First-principles data

Calculations on carbon in an interstitial position in TiB₂ (space group P6/mmm) (another low site, C next to 4 B and 2 Ti, 1.54 Å from the nearest ideal Ti site) with RPBE on rescaled r2SCAN geometries (remark: not checked against measurements) yield an energy above the r2SCAN most stable configuration, 2-fold B-coordinated C with host B shifted from its lattice positions, ZPE not included of 0.05 eV.
With r2SCAN+rVV10 on rescaled r2SCAN geometries, we obtain for helium in an interstitial position in TiC (space group Fm3̄m) (another low site, He takes a site of C and pushes that atom out, He next to 6 Ti and 4 C, host C displaced off the lattice sites, 0.43 Å from the nearest ideal C site) (remark: not checked against measurements) a ΔE without ZPE vs. the lowest-energy r2SCAN site (He next to 6 Ti and 4 C, host C off-lattice) of 0.08 eV.
Calculations on bromine in an interstitial position in IrSi (space group Pnma) (another low site, Br takes a site of Si and pushes that atom out, Br next to 6 Ir and 2 Si, host Si displaced off the lattice sites, 0.14 Å from the nearest ideal Si site) with RPBE on rescaled r2SCAN geometries (remark: not checked against measurements; the lowest interstitial has a host atom off its site, which may take a high barrier to reach; the small cell strains the interstitial, raising its energy) yield a ΔE without ZPE vs. the lowest-energy r2SCAN site (Br next to 6 Ir and 3 Si, host Si off-lattice) of -0.03 eV.
Calculations on interstitial P in NiSi (space group Pnma) (another low site, P takes a site of Ni and pushes that atom out, P next to 3 Ni and 4 Si, host Ni displaced off the lattice sites, 0.54 Å from the nearest ideal Ni site) with PBEsol on rescaled r2SCAN geometries (remark: not checked against measurements; the lowest interstitial has a host atom off its site, which may take a high barrier to reach) yield a site energy relative to the r2SCAN minimum, P surrounded by 5 Ni and 2 Si with a single Si-on-Ni antisite and displaced host Ni, ZPE-uncorrected of 0.00 eV.
Calculations on helium in an interstitial position in CoSi (space group P2₁3) (another low site, He next to 1 Co and 3 Si, 1.51 Å from the nearest ideal Co site) with PBEsol on rescaled r2SCAN geometries (remark: not checked against measurements) yield a ZPE-uncorrected site energy measured from the r2SCAN-preferred helium site (coordination of 2 Co and 1 Si) of 0.11 eV.